Within HISS, AlNi₂Mg (space group P4/mmm) is found to have an elastic Debye temperature of 455.9 K. Within r²SCAN, BaCd2 (space group P6/mmm) (remark: doubtful: it relaxed to a cell whose proportions differ from the given one's by over 8%) is found to have an elastic Debye temperature of 129.8 K. Within GGA-PBEsol, AlZn₂Ti (space group P4/mmm) is found to have an elastic Debye temperature of 495.4 K. Within GGA-PBEsol, Sc2InAlN4 (space group P2/m) is found to have an elastic Debye temperature of 724.6 K. AuKS (space group Cmcm) was studied in r²SCAN, where its elastic Debye temperature equals 138.2 K. Al₄NP₃ (space group Amm2) was studied in GFN1-xTB (tight binding), where its elastic Debye temperature equals 474.1 K. LiPt₅ (space group C2/m) was studied in GGA-PBEsol, where its elastic Debye temperature equals 303.6 K. VAlSr₂O₆ (space group Fm3̄m) was studied in GGA-PBEsol, where its elastic Debye temperature equals 703.7 K.